DFT results

The recoil ejection of Ga from the surface of bare GaN(10-10) (kick along the outward normal to the Ga atom, which has 3 Ga-N bonds to the surface and lies 0.26 Å below the highest atom, 0.99 nm² cell at 0 K, one trajectory after a recoil of 10.3 eV) was studied in r2SCAN molecular dynamics, where its normal translational energy En of Ga at time 98.93 fs equals 1.97 eV, its normal translational energy En of Ga at time 121.38 fs equals 1.45 eV and its normal translational energy En of Ga at time 146.64 fs equals 1.13 eV.